crystal	system	theory	remark	¹⁷O QCC (C_Q) [MHz]	asymmetry parameter η of the electric field gradient tensor
amorphous InGaZnO4 (cooled at 270 K/ps)	O atom (bonded to 1 Ga and 2 Zn; 3.07 Å from the defect) at interstitial H (charge +1; as a hydroxyl; nearest metals Zn at 2.6 Å, Ga at 2.7 Å, In at 2.7 Å, Zn at 2.7 Å and Zn at 2.8 Å)	DFT (r2SCAN)	such values missed their lab check; a learned potential made the glass	5.22	0.82